Computed values

Task: estimate the PBEsol result for CoPt$_{2}$Ni$_{9}$ [P4/mmm] (-0.8% uniaxial strain along [100]).
Answer: near-Fermi-level density of states (DOS, window half-width ≈ 0.4 eV) 1.447 states/eV per atom, DOS spin polarization near E$_{F}$ -56.36 %, max. atomic spin moment m$_{s}$ 1.787 Bohr magnetons, strain energy per atom 0.377 meV atom⁻¹ and uniaxial stress (tension positive) -1.327 GPa

Task: estimate the PBEsol result for Ta$_{8}$Nb$_{2}$Pd [C2/m] (+0.8% uniaxial strain along [010]).
Answer: near-Fermi-level density of states (DOS, window half-width ≈ 0.4 eV) 0.953 states/eV per atom, strain energy per atom 0.587 meV atom⁻¹ and uniaxial stress (tension positive) 1.379 GPa

Task: estimate the PBEsol result for Ti$_{5}$Al$_{11}$ [P4mm] (+3.6% uniaxial strain along [110], other dimensions held).
Answer: near-Fermi-level density of states (DOS, window half-width ≈ 0.4 eV) 0.498 states/eV per atom, strain energy per atom 13.01 meV atom⁻¹ and uniaxial stress (tension positive) 7.293 GPa

Task: estimate the r2SCAN result for Y$_{8}$InSb$_{3}$Te$_{4}$ [R-3m].
Answer: near-Fermi-level density of states (DOS, window half-width ≈ 0.4 eV) 0.312 states/eV per atom

Q: What does rev-vdW-DF2 give for beta-molybdenum ditelluride (at 1 GPa)?
A: The near-Fermi-level density of states (DOS, window half-width ≈ 0.4 eV) is 0.389 states/eV per atom.

Q: What does PBEsol give for Hf$_{3}$NbS$_{8}$ [R-3m]?
A: The near-Fermi-level density of states (DOS, window half-width ≈ 0.4 eV) is 0.303 states/eV per atom.

Task: estimate the rMS-RPBEl result for Ni$_{6}$Pd$_{2}$Sn$_{3}$Sb [Pmm2].
Answer: near-Fermi-level density of states (DOS, window half-width ≈ 0.4 eV) 0.651 states/eV per atom

Task: estimate the PBEsol result for VNiSi [Pnma] (+1.5% shear strain between [001] and [100]).
Answer: near-Fermi-level density of states (DOS, window half-width ≈ 0.4 eV) 0.797 states/eV per atom, strain energy per atom 0.850 meV atom⁻¹ and shearing stress 1.534 GPa

Q: What does LDA give for Hf4NbCrN6 [Amm2] (remark: doubtful: the run may have ended in a false, metastable or unconverged electronic or spin state)?
A: The near-Fermi-level density of states (DOS, window half-width ≈ 0.4 eV) is 0.543 states/eV per atom and the max. atomic spin moment m$_{s}$ is 0.000 Bohr magnetons.

Task: estimate the r2SCAN result for Mn$_{5}$Ga$_{2}$Ge [I-4m2] (-2% biaxial strain in the (001) plane) (remark: not the ground state).
Answer: near-Fermi-level density of states (DOS, window half-width ≈ 0.4 eV) 0.676 states/eV per atom, max. atomic spin moment m$_{s}$ 3.821 Bohr magnetons, strain energy per atom 4.525 meV atom⁻¹ and average in-plane stress (tensile positive) -2.679 GPa

Task: estimate the PBEsol result for W$_{2}$MoCo$_{2}$Ni$_{7}$ [C2/m] (-3% biaxial strain in the (010) plane).
Answer: near-Fermi-level density of states (DOS, window half-width ≈ 0.4 eV) 1.014 states/eV per atom, strain energy per atom 27.13 meV atom⁻¹ and average in-plane stress (tensile positive) -11.22 GPa

Task: estimate the PBEsol result for CoAg$_{2}$Ni$_{6}$Cu$_{6}$ [Fmm2].
Answer: near-Fermi-level density of states (DOS, window half-width ≈ 0.4 eV) 0.995 states/eV per atom, DOS spin polarization near E$_{F}$ -51.87 % and max. atomic spin moment m$_{s}$ 1.677 Bohr magnetons